First-principles data

Compound  Case  Theory  Remark  Activation barrier from the adsorbed reactant [eV]
the reaction CN* → C* + N* on Si-terminated ZrSi2(021) (axes c < a < b)  -  rev-vdW-DF2  this method missed its lab check  1.55
SiClF* ⟶ SiF* + Cl* at the Ni-terminated (100) facet of δ-phase Ni2Si (lattice constants b < a < c)  -  optB88-vdW//rev-vdW-DF2  the same calculation in rev-vdW-DF2 missed its lab check  0.14
elementary step CHCHC* + * → CHCC* + H* on Al3Ta(110) with Al termination  -  RPBE//rev-vdW-DF2  -  1.72
the reaction SiH2CH2CHCH2* → SiHCH2CHCH2* + H* on Si-terminated CoSi2(111)  -  RPBE//rev-vdW-DF2  -  0.27
reaction Ta(HBr)N* → TaN* + HBr* on N-terminated ε-TaN(10-11)  -  optB88-vdW//rev-vdW-DF2  the same calculation in rev-vdW-DF2 missed its lab check; further bonds break past the saddle  0.89
reaction Ru(chd)(CO)* → Ru(CO)* + chd* on Ru(10-15)  chd: 1,3-cyclohexadiene  rev-vdW-DF2  this method missed its lab check  0.65
the reaction MoBr2* → MoBr* + Br* on Mo(110)  -  r2SCAN+rVV10//rev-vdW-DF2  the same calculation in rev-vdW-DF2 missed its lab check; the barrier may be too low, as DFT didn't follow the whole path  0.16
SiClN(CH3)2* → N(CH3)2* + SiCl* step on the Si-terminated PtSi(011) surface, indexed with b < a < c  -  optB88-vdW//rev-vdW-DF2  the same calculation in rev-vdW-DF2 missed its lab check  0.50